Computed values

* cubic Nb (Im-3m, #229), sheared along [-1-11] on (123), cell otherwise free to relax: r²SCAN (remark: the structure may change to another form before the highest stress) shortest Nb–Nb bond length at peak stress among bonds present in the unstrained crystal 2.72 Å, length of the longest original Nb–Nb bond at the stress maximum 3.61 Å